DFT results

Li2Ba2PSb in P-6m2, (11-20) surface, 4.7 Å film
functional: r2SCAN+D4
theoretical E_g: 1.0 eV

Zr2TiS6 in C2/m
functional: vdW-DF-cx
directional harmonic mean hole mass ⟨1/m_h*⟩⁻¹: 0.600 m₀

Ba4Sr4Ca5 in I4/m
functional: GGA-PBEsol
D(E) averaged from about 0.4 eV below to about 0.4 eV above E_F: 1.578 states/eV per atom

Pt4Ni3Ga in C2/m, point defect V_{Ni}× (next to 4 Ni and 8 Pt), supercell size: 32 atoms, reference: pure elements
functional: r²SCAN
remark: doubtful: it includes the strain energy of another functional's geometry
energy of formation: 1.0 eV